Computed values

transition-state theory on r²SCAN+rVV10 predicts that the reaction (O)2BCl* + H2O → (O)2B(OH)* + HCl (co-reactant's ligand exchange; following O-H* + BCl3 → O-BCl2* + HCl and then O-H* + O-BCl2* → (O)2BCl* + HCl; the grafted B is bonded to two O of the surface) on amorphous SiO2 with a surface OH density of 4.1 nm⁻² (1.45 nm² cell) (remark: this method missed its lab check on barriers; one patch of a glass that a learned potential made) has a log10 of the reaction rate per free site (s⁻¹) from the gas phase at 1 Torr and 100 °C of 2.6, a log10 of the reaction rate per free site (s⁻¹) from the gas phase at 1 Torr and 200 °C of 2.1, a log10 of the reaction rate per free site (s⁻¹) from the gas phase at 1 Torr and 300 °C of 1.8, a log10 of the reaction rate per free site (s⁻¹) from the gas phase at 1 Torr and 400 °C of 1.6, a base-10 logarithm of the forward reaction rate constant (s⁻¹) from the adsorbed complex at 100 °C of 8.4 and a base-10 logarithm of the forward reaction rate constant (s⁻¹) from the adsorbed complex at 200 °C of 9.2.

transition-state theory on rev-vdW-DF2//r²SCAN+rVV10 predicts that the reaction Si3H8(g) → Si2H5* + SiH3* (dissociative adsorption; Si2H5 goes to the Si adatom and SiH3 to the Si rest atom) at an adatom and the nearest rest atom (bare Si and bare Si) on clean Si(111)-2×2 with adatoms (1.54 nm² cell) (remark: r2SCAN+rVV10 missed its lab check on barriers) has a log10 of the reaction rate per free site (s⁻¹) from the gas phase at 1 Torr and 400 °C of 0.8, a log10 of the reaction rate per free site (s⁻¹) from the gas phase at 1 Torr and 600 °C of 0.9, a log10 of the reaction rate per free site (s⁻¹) from the gas phase at 1 Torr and 800 °C of 0.9, a log10 of the reaction rate per free site (s⁻¹) from the gas phase at 1 Torr and 1000 °C of 1.0, a base-10 logarithm of the forward reaction rate constant (s⁻¹) from the adsorbed complex at 400 °C of 8.3 and a base-10 logarithm of the forward reaction rate constant (s⁻¹) from the adsorbed complex at 600 °C of 9.1.

transition-state theory on HSE06-D3(BJ)//r²SCAN+rVV10 with a ωB97M-V cluster correction gives the reaction N-Ta(NH2)(NMe2)3* + NH3 → N-Ta(NH2)2(NMe2)2* + HNMe2 (co-reactant's ligand exchange; following N-H* + Ta(NMe2)5 → N-Ta(NMe2)4* + HNMe2 and then N-Ta(NMe2)4* + NH3 → N-Ta(NH2)(NMe2)3* + HNMe2; the grafted Ta is bonded to one NH of the surface) on β-Si3N4(0001) (NH2: 6.0/nm², NH: 6.0/nm²) (1.50 nm² cell) (remark: r2SCAN+rVV10 missed its lab check on barriers) a log10 of the reaction rate per free site (s⁻¹) from the gas phase at 1 Torr and 100 °C of -4.0, a log10 of the reaction rate per free site (s⁻¹) from the gas phase at 1 Torr and 200 °C of -2.8, a log10 of the reaction rate per free site (s⁻¹) from the gas phase at 1 Torr and 300 °C of -2.0, a log10 of the reaction rate per free site (s⁻¹) from the gas phase at 1 Torr and 400 °C of -1.4, a base-10 logarithm of the forward reaction rate constant (s⁻¹) from the adsorbed complex at 100 °C of 2.3 and a base-10 logarithm of the forward reaction rate constant (s⁻¹) from the adsorbed complex at 200 °C of 4.5.